DFT results

We ran TASK on N_Si–H near the SiO<sub>2</sub>-on-Si(001) interface, model 3 (0.8 angstroms inside the SiO<sub>2</sub> (amorphous) from interface 1) (remark: one site in one model; one charge is only metastable; the passivant doesn't stay bonded at the defect; its rebonding leaves an atom further out short of a bond; its depth differs with its charge; the same calculation in HSE06 missed its lab check) and found that its transition level above valence band of Si (-1/-2) is 2.17 eV.

When a V_N carrying 2 extra H atoms near the Si<sub>3</sub>N<sub>4</sub>/Si(001) heterointerface (3.7 angstroms inside the Si<sub>3</sub>N<sub>4</sub> (amorphous) from interface 1) is calculated with HISS (remark: one site in one model; one charge is only metastable; the passivant doesn't stay bonded at the defect; the same calculation in HSE06 missed its lab check), the transition level above valence band of Si (+1/0) is 1.87 eV.